Calculated properties

breakup of the free negative ion CoH2F⁻ into CoH2 and F⁻ fragments / ωB97M-V//ωB97X-D3(BJ) (remark: not checked against measurements; a structure keeps a stray imaginary mode) / 0 K dissociation energy: 3.06 eV
vacant O site near the boundary between non-crystalline HfO2 and non-crystalline In2O3, 0.6 Å into the amorphous In2O3 from interface 1, total charge +2, reaction: H in the O vacancy + H on a nearby anion → the vacancy + H2 / HISS + transition-state theory with a kT/h prefactor (remark: one path at one site in one model; not checked against measurements) / log10(k_reverse [s⁻¹]) at 125 °C, incl. ZPE: 9.2 / log10(k_reverse [s⁻¹]) at 400 °C, incl. ZPE: 11.0
vacant O site in amorphous In–Ga–Zn oxide (In:Ga:Zn = 1:1:4), averaged over sites / DD-PBE0 + transition-state theory with r2SCAN prefactors (remark: a learned potential made the glass; not checked against measurements; in r2SCAN it would probably ionise first at most sites; a larger cell would probably lower r2SCAN's barrier at most sites) / log₁₀ Γv (Γv in s⁻¹), minimum-barrier vacancy hop, charge 0, T = 100 °C: -12.4 / log₁₀ Γv (Γv in s⁻¹), minimum-barrier vacancy hop, charge 0, T = 250 °C: -4.8 / log₁₀ Γv (Γv in s⁻¹), minimum-barrier vacancy hop, charge 0, T = 400 °C: -0.6
a 4-atom Pt cluster on graphene, lowest form found, unreacted with the surface / rev-vdW-DF2 (remark: the same calculation in r2SCAN+rVV10 missed its lab check; the program warned about an electronic state) / cluster binding energy per atom with respect to atoms in vacuum (> 0 if bound): 3.30 eV